DFT results

PdPtSi in No. 38, (001) plane strained biaxially by +1.6%; PET-MAD-S 1.6 (machine-learned potential); E$_{strain}$: 3.615 meV/atom; average of the two in-plane principal stresses (tension taken as positive): 2.435 GPa
cubic perovskite ZnKF$_3$ in No. 221, [001] axis strained uniaxially by -2.4%; r²SCAN; E$_{strain}$: 2.966 meV/atom; uniaxial stress (tension positive): -3.070 GPa
W$_3$NbSe$_8$ in No. 25, (010) plane strained biaxially by -1%; PBE+D3(BJ); E$_{strain}$: 2.961 meV/atom; average of the two in-plane principal stresses (tension taken as positive): -2.320 GPa
TiWO$_4$ in No. 65, (010) plane strained biaxially by +2%; MACE-MPA-0 (machine-learned potential) (remark: doubtful: it relaxed to a cell whose proportions differ from the given one's by over 8%); E$_{strain}$: 11.03 meV/atom; average of the two in-plane principal stresses (tension taken as positive): 7.448 GPa